At the r²SCAN+rVV10 level, La5SiTe4 in No. 87 shows a net spin moment of 0.0 μB per atom. At the r2SCAN level, Hf5TaFe6 in Cmmm shows a spectral width of the hyperbolic region of 0.00 eV, a chroma in the L*a*b* color space of 1, a CIELAB lightness of 76, an a* (+ red, − green) of 1, a CIE 1976 colour parameter b* of -1 and a lowest plasma energy E_p over electric-field directions of 3.10 eV. At the r²SCAN+U level, Cu2Mn(AsO4)2 in No. 2 shows a net spin moment of 0.0 μB per atom. According to r²SCAN+rVV10, from the optical spectrum, MnSn4 in No. 139 has a plasma frequency of the Drude term of 6.44 eV. At the r²SCAN+rVV10 level, Na2CdS2 in No. 156 shows an elastic shear modulus of 18 GPa and an E-modulus of 46 GPa. According to Boltzmann equation in r²SCAN, lanthanum beryllate (La2Be2O5) in No. 15 has an off-diagonal share of the lattice thermal conductivity at room temperature from r2SCAN Boltzmann transport of 21.85 %, a κ_L,max/κ_L,min (r2SCAN, 300 K) of 1.16, a lowest directional κ_L at room temperature (r2SCAN) of 2.47 W/(m K), a mean phonon Γ/ω (r2SCAN, 300 K) of 3.2 % and a directionally averaged lattice thermal conductivity κ_L at room temperature from the r2SCAN phonon BTE of 2.71 W/(m K). Measurements on it find a thermal conductivity of 5 W/(m K) (laser rod material). According to HSE06, La3AsO7 in No. 63 has a volume per atom of 14 Å3/atom. According to r2SCAN, LiBiSi2O6 in No. 15 has a volume per atom of 12 Å3/atom. At the Meep, on r²SCAN level, Hf4ZrC5 in No. 87 shows a wire-grid polarizer extinction ratio at 365 nm of 22.1 dB and a 365 nm transmittance as a wire-grid polarizer of 66 %. According to r²SCAN+rVV10, Sn5O6 in No. 14 has an elastic shear modulus of 29 GPa and an E-modulus of 67 GPa. At the r²SCAN, of the electrons alone, at long wavelengths level, HgTeI in No. 12 shows a birefringence magnitude of 0.660 and an index of refraction of 2.935. At the HSE06 level, trirutile magnesium tantalate (temperature: 300) shows a κ_ph at room temperature along the most thermally conductive direction, from the BTE at the HSE06 level of 7.06 W/(m K), a directionally averaged lattice thermal conductivity κ_L of the isotopically pure crystal at room temperature from the HSE06 phonon BTE of 6.77 W/(m K), a four-phonon scattering rate normalized to the total rate for heat-carrying phonons at room temperature (BTE at the HSE06 level) of 12.9 %, a MFP below which phonons contribute 50% of κ_lat at room temperature (HSE06, BTE) of 24.7 nm, a lattice thermal conductivity along the a axis at room temperature from the Boltzmann transport equation with HSE06 of 7.06 W/(m K) and a κ_ph,b (300 K, HSE06 BTE) of 7.06 W/(m K). According to G0W0 from r²SCAN, with spin-orbit coupling where it matters, at 300 K, silver metasilicate (Ag2SiO3) in No. 19 has a G0W0 electron density-of-states effective mass of 0.47 m_0. According to r2SCAN, a ScNbP(210) slab in No. 62 has a γ_surf of 1.8 J/m^2. At the r2SCAN level, LiCuAl2S4 in No. 82 shows a TD-DFT reflectivity R at λ = 58.4 nm of 8.3 %, a TD-DFT reflectivity R at λ = 30.4 nm of 0.19 %, a TDDFT absorption depth at 58.4 nm of 20.7 nm and a TDDFT absorption depth at 30.4 nm of 138.0 nm. According to r²SCAN+rVV10, In4Se3S in No. 160 has a volume per atom of 29 Å3/atom.